Q: What does PET-OMAD-S (machine-learned potential) give for the (001) surface of TiB (Pnma) (6.8 Å film)?
A: The surface formation energy is 3.11 J/m².

Q: What does PET-OMAD-S (machine-learned potential) give for ordered PbS0.5Se0.5 (C2/m, No. 12)?
A: The bulk modulus is 50 GPa.

Q: What does r2SCAN+rVV10 give for a 2D sheet of HgO4S (Pmn21, No. 31) (2L)?
A: The VBM depth below vacuum is 7.35 eV.

Q: What does DFT-PBEsol give for the (111) surface of fcc Cu (22.6 Å thick)?
A: The avg. NN distance rNN is 2.515 angstrom, the height difference between the highest and lowest nuclei in the film is 20.55 angstrom and the smallest interatomic separation is 2.507 angstrom.

Q: What does PET-OMat-S (machine-learned potential) give for the (001) surface of BaMoS4 (I41/a) (16.2 Å film)?
A: The surface formation energy is 0.12 J/m².

Task: estimate the SevenNet-0 (machine-learned potential) result for YThNi4B4C2 (Cmmm).
Answer: Voigt–Reuss–Hill shear modulus 55.90 GPa, isotropic Young's modulus in the Voigt–Reuss–Hill (VRH) scheme 153.3 GPa, max. Γ phonon freq. (computed cell) 1188 cm-1, ΔE_mix vs. I4/mmm ThNi2B2C and I4/mmm YNi2B2C 9.589 meV per atom, ν (Hill average) 0.371 and longitudinal acoustic velocity (polycrystalline average) 5.978 km s⁻¹

Task: estimate the r2SCAN+rVV10 result for the (110) surface of Al2CoRh (P4/mmm, No. 123) (8.3 Å thick).
Answer: magnetic moment 0.14 μB per atom

Task: estimate the r2SCAN+D3(BJ) result for a 2D sheet of OTl2 (R-3m, No. 166) (3L).
Answer: cleavage energy 0.35 J/m²

Task: estimate the LDA+SOC result for the (001) surface of In (Im-3m) (7.4 Å film).
Answer: calculated energy band gap 0.00 eV
In experiments on bulk In (I4/mmm), the band gap is 0 eV (a metal, no gap).

Task: estimate the PET-MAD-S 1.6+D3(BJ) (machine-learned potential) result for a 2D sheet of orthorhombic Sb2Se3 (Pnma, No. 62) (number of layers: 1).
Answer: cleavage energy 0.44 J/m²

Q: What does DFT (r2SCAN) give for a 2D sheet of SSeZr?
A: The CBM depth below vacuum is 5.21 eV.

Task: estimate the DFT-PBE result for a sheet of HfZrTiSe6.
Answer: unit cell dimension a 6.431 angstrom and thickness t measured between outermost atomic centres 3.130 angstrom